{"formula": "NiCoSi2", "sg": "P2_1", "case": "dilute limit of Sb doping", "xc": "DFT-r2SCAN", "heat of solution of Sb [eV]": 2.65, "heat of solution of Sb at saturation [eV]": 2.65, "change of volume by one atom of Sb [Å³]": 10.6, "excess of the heat at saturation over that from the element [eV]": 0.00}